DFT results

According to optB88-vdW//rev-vdW-DF2, SiCl2* → SiCl* + Cl* on Mo(110) precovered with 14.3 Si/nm² (slab cell with a surface area of 1.12 nm²) (remark: the same calculation in rev-vdW-DF2 missed its lab check on clean surfaces' barriers; the surface itself rearranges; the layer rearranges into a higher form than its reference, and a lower one may exist) has a forward activation barrier from the adsorbed reactant of 0.76 eV.
At the r2SCAN meta-GGA level, an O atom (bonded to 2 In and 2 Zn; 3.19 Å from the defect) at an O vacancy (charge 0; the missing O was bonded to 2 In, 1 Ga and 1 Zn; nearest metals Ga at 1.5 Å, Zn at 1.8 Å, In at 2.0 Å, In at 2.5 Å and Zn at 3.3 Å) in amorphous InGaZnO4 quenched at 3 K/ps (remark: such values missed their lab check; a learned potential made the glass) shows a nuclear quadrupole coupling constant C_Q of ¹⁷O of -1.72 MHz and an electric field gradient asymmetry parameter of 0.65.
According to PBE0-D3(BJ)//ωB97X-D3(BJ), the gas-phase dissociative ionization e⁻ + Si(OH)2(OEt)2 → Si(OH)(OEt)2 + OH⁺ + 2 e⁻ (remark: not checked against measurements) has a thermochemical threshold at 0 K of 18.59 eV.
According to DFT (PBEsol), the Hf-vacancy pair (Hf_Ga–V_Ga) in hexagonal GaN (in the energetically most favorable arrangement on its migration route) (remark: a rival form or path lies close; not checked against measurements) has a trace of the relaxation volume tensor for q = -2, EF at the VBM of 7.2 Å^3 and a relaxation volume for q = -2, EF at the CBM of -4.0 Å^3.